Calculated properties

With r²SCAN+SOC, we obtain for a two-dimensional crystal of silver tetrachloroaurate an electron affinity of 5.85 eV.
With PBEsol, we obtain for the (11-20) surface of SrTiF6 (space group R-3m) (10.7 Å film) an electron affinity of 5.06 eV.
Calculations on a (100) slab of CdZn$_{4}$SeTe$_{4}$ (space group Imm2, orthorhombic) (4.3 Å slab) with HSEsol yield an electron affinity of 2.97 eV.
Calculations on a (100) slab of AgMnO$_{2}$ (space group C2/m, monoclinic) (10.7 Å slab) with PBEsol+SOC (remark: not the ground state) yield an electron affinity of 4.46 eV.